orthorhombic Yb2ZnS4 in Pnma was studied in HSE06 hybrid DFT, where its size of the largest magnetic moment inside any ytterbium atomic sphere equals 0.97 μB.